Simulation summary

We ran hybrid DFT (HSE06) on Sc<sub>2</sub>AlN (space group P6<sub>3</sub>/mmc) and found that its V/N is 16.1 Å³ per atom.
We ran BLYP on CaMg (space group Pm-3m) and found that its V/N is 31.6 Å³ per atom.
When BaAuBSe<sub>3</sub> (space group C2/m) (external pressure of 6 GPa) is calculated with r²SCAN+D3(BJ)-ATM, the V/N is 22.4 Å³ per atom.
When BSi<sub>2</sub>As (space group I-42d) is calculated with r²SCAN0, the V/N is 16.0 Å³ per atom.